Calculated properties

Calculations on aqueous HF cleaving the Si-O bond of Si(C(CH3)3)(OH)2-OSiH3 (low-k film or silane monolayer, cluster model) (3 extra explicit H2O, [etchant] = 1 M, associative alternative to the lowest pathway found) with ωB97M-V/SMD//B3LYP-D4 (remark: this method missed its lab check) yield a Gibbs energy barrier at 25 °C (largest rise from the reactants or any minimum reached first) of 83.7 kJ/mol.
With HSE06 on r2SCAN geometries, we obtain for an O atom (bonded to 3 In at 2.09 to 2.11 Å) in amorphous In-Ga-Zn oxide (In:Ga:Zn = 4:1:1) (defect-free, quenched sample 5) (remark: such values missed their lab check; a learned potential made the glass) a quadrupole coupling C_Q of ¹⁷O of 4.85 MHz.